Simulation summary

tetragonal Ga2Ir2La in No. 129, Va(Ir)⁰ (4-fold site), periodic cell with 30 atoms by r²SCAN => mean radial shift ⟨Δr⟩ of the defect's first neighbours (negative if inward) -0.149 Å, largest displacement of a host atom 0.169 Å
monoclinic ordered Sn0.5Ge0.5Si2N4 in No. 6, Ge(Si)⁰ (site 1 of 4), periodic cell with 28 atoms by r²SCAN => mean radial shift ⟨Δr⟩ of the defect's first neighbours (negative if inward) 0.082 Å, largest displacement of a host atom 0.090 Å
trigonal IrPbCsH6 in No. 156, Va(Cs)⁰, periodic cell with 72 atoms by r²SCAN => mean radial shift ⟨Δr⟩ of the defect's first neighbours (negative if inward) -0.046 Å, largest displacement of a host atom 0.880 Å
NbMn2 in P63/mmc, neutral Mn vacancy (site 1 of 2), 36-atom cell by r²SCAN => mean radial shift ⟨Δr⟩ of the defect's first neighbours (negative if inward) -0.084 Å, largest displacement of a host atom 0.085 Å
tetragonal ordered Hf0.5Zr0.5SnS4 in No. 119, Hf(Sn)⁰ (site 1 of 2), periodic cell with 24 atoms by HSE => mean radial shift ⟨Δr⟩ of the defect's first neighbours (negative if inward) -0.021 Å, largest displacement of a host atom 0.075 Å
orthorhombic In6Mg2Sr in No. 71, Va(Sr)⁰, periodic cell with 36 atoms by r²SCAN => mean radial shift ⟨Δr⟩ of the defect's first neighbours (negative if inward) -0.050 Å, largest displacement of a host atom 0.153 Å
trigonal Cd2MgS3 in No. 156, Va(Cd)⁰ (site 1 of 2), periodic cell with 24 atoms by r²SCAN => mean radial shift ⟨Δr⟩ of the defect's first neighbours (negative if inward) 0.070 Å, largest displacement of a host atom 0.219 Å
tetragonal Rh3Mn2Mg in No. 123, Va(Rh)⁰ (14-fold site), periodic cell with 24 atoms by r²SCAN => mean radial shift ⟨Δr⟩ of the defect's first neighbours (negative if inward) -0.005 Å, largest displacement of a host atom 0.013 Å
tetragonal Ni9V2Ge in No. 123, Va(V)⁰, periodic cell with 48 atoms by r²SCAN => mean radial shift ⟨Δr⟩ of the defect's first neighbours (negative if inward) -0.013 Å, largest displacement of a host atom 0.080 Å
rhombohedral Cu3Ba3Si2 in No. 166, Va(Ba)⁰ (14-fold site), periodic cell with 32 atoms by r²SCAN => mean radial shift ⟨Δr⟩ of the defect's first neighbours (negative if inward) -0.090 Å, largest displacement of a host atom 0.930 Å
tetragonal CuRhHf4 in No. 123, Rh(Hf)⁰ (next to 9 Hf and 4 Rh), periodic cell with 24 atoms by r²SCAN => mean radial shift ⟨Δr⟩ of the defect's first neighbours (negative if inward) -0.004 Å, largest displacement of a host atom 0.120 Å
tetragonal ordered In0.125Ga0.25Al0.625N in No. 115, Va(Ga)⁰, periodic cell with 32 atoms by HSE => mean radial shift ⟨Δr⟩ of the defect's first neighbours (negative if inward) 0.192 Å, largest displacement of a host atom 0.281 Å
monoclinic Sn2Pt7Ba3 in No. 12, Ba(Pt)⁰ (6-fold site), periodic cell with 36 atoms by r²SCAN => mean radial shift ⟨Δr⟩ of the defect's first neighbours (negative if inward) 0.144 Å, largest displacement of a host atom 0.174 Å
tetragonal CuWTi2 in No. 123, Ti(Cu)⁰, periodic cell with 32 atoms by r²SCAN => mean radial shift ⟨Δr⟩ of the defect's first neighbours (negative if inward) 0.003 Å, largest displacement of a host atom 0.096 Å
tetragonal MnW3V4 in No. 123, Va(W)⁰ (8-fold site), periodic cell with 32 atoms by r²SCAN => mean radial shift ⟨Δr⟩ of the defect's first neighbours (negative if inward) -0.030 Å, largest displacement of a host atom 0.031 Å
HgZn5Te6 in R3, neutral Zn vacancy (site 1 of 3), 24-atom cell by r²SCAN => mean radial shift ⟨Δr⟩ of the defect's first neighbours (negative if inward) -0.104 Å, largest displacement of a host atom 0.215 Å
Sc2Pd2Ga in Immm, neutral Ga-on-Pd antisite, 30-atom cell by r²SCAN => mean radial shift ⟨Δr⟩ of the defect's first neighbours (negative if inward) 0.007 Å, largest displacement of a host atom 0.063 Å
monoclinic Mo3TaSe7Te in No. 8, Va(Mo)⁰ (next to 6 Se), periodic cell with 24 atoms by r²SCAN+rVV10 => mean radial shift ⟨Δr⟩ of the defect's first neighbours (negative if inward) 0.060 Å, largest displacement of a host atom 0.228 Å
tetragonal MgBaAsH in No. 129, Va(H)⁰, periodic cell with 32 atoms by r²SCAN => mean radial shift ⟨Δr⟩ of the defect's first neighbours (negative if inward) 0.036 Å, largest displacement of a host atom 0.037 Å
hexagonal CuMg2Ca2P3 in No. 194, Ca(Mg)⁰, periodic cell with 48 atoms by r²SCAN => mean radial shift ⟨Δr⟩ of the defect's first neighbours (negative if inward) 0.097 Å, largest displacement of a host atom 0.138 Å
tetragonal AgY4 in No. 87, Va(Ag)⁰, periodic cell with 25 atoms by r²SCAN => mean radial shift ⟨Δr⟩ of the defect's first neighbours (negative if inward) -0.045 Å, largest displacement of a host atom 0.046 Å
orthorhombic Nb2CN in No. 36, C(N)⁰, periodic cell with 32 atoms by r²SCAN => mean radial shift ⟨Δr⟩ of the defect's first neighbours (negative if inward) -0.001 Å, largest displacement of a host atom 0.013 Å
MgCdS2 in P3m1, neutral Mg vacancy (site 2 of 3), 48-atom cell by r²SCAN => mean radial shift ⟨Δr⟩ of the defect's first neighbours (negative if inward) 0.038 Å, largest displacement of a host atom 0.208 Å
Ti3Ta2Ge3 in P63/mcm, neutral Ti-on-Ge antisite, 32-atom cell by r²SCAN => mean radial shift ⟨Δr⟩ of the defect's first neighbours (negative if inward) 0.020 Å, largest displacement of a host atom 0.180 Å
rhombohedral Pd3Sr2Ge in No. 166, Va(Pd)⁰, periodic cell with 24 atoms by r²SCAN => mean radial shift ⟨Δr⟩ of the defect's first neighbours (negative if inward) 0.002 Å, largest displacement of a host atom 0.128 Å
tetragonal AlRh2Mg2 in No. 127, Va(Mg)⁰, periodic cell with 40 atoms by r²SCAN => mean radial shift ⟨Δr⟩ of the defect's first neighbours (negative if inward) -0.015 Å, largest displacement of a host atom 0.197 Å
Ta7Mo in P2/m, neutral Mo-on-Ta antisite (site 2 of 4), 32-atom cell by r²SCAN => mean radial shift ⟨Δr⟩ of the defect's first neighbours (negative if inward) -0.042 Å, largest displacement of a host atom 0.057 Å
rhombohedral Sc2YN in No. 166, Va(Sc)⁰, periodic cell with 36 atoms by GGA-PBEsol => mean radial shift ⟨Δr⟩ of the defect's first neighbours (negative if inward) 0.174 Å, largest displacement of a host atom 0.186 Å
tetragonal GaPt2Mg in No. 139, Va(Mg)⁰, periodic cell with 32 atoms by r²SCAN => mean radial shift ⟨Δr⟩ of the defect's first neighbours (negative if inward) -0.057 Å, largest displacement of a host atom 0.143 Å
tetragonal Al2CuCr in No. 123, Cu(Al)⁰, periodic cell with 32 atoms by r²SCAN => mean radial shift ⟨Δr⟩ of the defect's first neighbours (negative if inward) -0.016 Å, largest displacement of a host atom 0.032 Å
Mg5IrPt4 in P4/mmm, neutral Mg-on-Pt antisite (next to 8 Mg and 6 Pt), 40-atom cell by r²SCAN (remark: doubtful: the result may have an error that comes from the set-up or the analysis) => mean radial shift ⟨Δr⟩ of the defect's first neighbours (negative if inward) 0.055 Å
β-ZnCePO, Va(P)⁰, periodic cell with 32 atoms by GGA-PBEsol => mean radial shift ⟨Δr⟩ of the defect's first neighbours (negative if inward) -0.196 Å, largest displacement of a host atom 0.238 Å